formula; symmetry; case; functional; theoretical energy gap [eV]
triclinic Cu2CdSnS2Se2; P1, triclinic; ordered, space group P1, 67% unlike pairs; HSE06; 0.88
monoclinic Fe5CoNi; Cm, monoclinic; -; WC; 0.00